{"compound": "4H-SiC", "space_group": "P63mc", "system": "F on C's site next to a vacancy of Si, 4H polytype, charge +2, spin 3/2, on the hexagonal site of Si and the quasi-cubic site of C, about Cs symmetry, nucleus: Si with 4 C at 1.85 to 1.90 Å, 1.85 Å from the atom with the most spin, mean of 2 alike, the higher in isotropic coupling's size of 2 such", "method": "DD-PBE0 on HSE06 geometries", "remark": "a state with opposed spins is lower; not HSE06's ground state; the isotropic part lacks core polarization", "isotropic hyperfine constant a(²⁹Si) [MHz]": 10.2, "anisotropic HF interaction constant b for ²⁹Si (defined by A∥ = a + 2b) [MHz]": -0.14}
{"compound": "diamond cubic silicon", "space_group": "Fd-3m", "system": "F_i-V_Si complex, charge 0, spin 1/2, about Cs symmetry, nucleus: Si with 4 Si at 2.36 Å, 5.85 Å from the atom with the most spin, mean of 2 alike", "method": "HSE06", "remark": "the isotropic part lacks core polarization", "isotropic hyperfine constant a(²⁹Si) [MHz]": -16.7, "anisotropic HF interaction constant b for ²⁹Si (defined by A∥ = a + 2b) [MHz]": -2.10}
{"compound": "β-silicon nitride", "system": "C_Si defect, charge +1, spin 1/2, about Cs symmetry, nucleus: Si with 4 N at 1.73 to 1.75 Å, 3.35 Å from the atom with the most spin, mean of 2 alike", "method": "HSE06", "remark": "the isotropic part lacks core polarization", "isotropic hyperfine constant a(²⁹Si) [MHz]": 2.71, "anisotropic HF interaction constant b for ²⁹Si (defined by A∥ = a + 2b) [MHz]": -0.60}
{"compound": "α-quartz silica", "space_group": "P3_221", "system": "C_i defect, charge -1, spin 1/2, about C1 symmetry, nucleus: Si with 3 O at 1.62 to 1.63 Å and 1 C at 1.81 Å, 1.81 Å from the atom with the most spin, mean of 2 alike", "method": "HSE06", "remark": "the isotropic part lacks core polarization", "isotropic hyperfine constant a(²⁹Si) [MHz]": 43.8, "anisotropic HF interaction constant b for ²⁹Si (defined by A∥ = a + 2b) [MHz]": -3.09}